Calculated properties

Compound, Space group, Method, avg. 1NN shell distance (Ba site) [Å]
monoclinic Ba4ClF7, Pm, r2SCAN, 2.694